With ωB97X-D3(BJ), we obtain for gaseous La(OEt)3⁺ (doublet, cation of: triethoxolanthanum) a smallest lanthanum–oxygen internuclear separation (central atom to ligand) of 2.108 Å, a max. central atom-ligand distance d(La-O) of 2.548 Å, a smallest O–La–O valence angle of 98 ° and a ∠(O–La–O)_max of 111 °.